{"formula": "Ti5Al2", "sg": "C2/m, monoclinic", "case": "at a pressure of 6 GPa", "xc": "r²SCAN", "lattice constant a [Å]": 9.217, "lattice constant b [Å]": 3.819, "lattice constant c [Å]": 6.333, "density [g/cm³]": 4.397, "mean distance to the nearest neighbour [Å]": 2.756}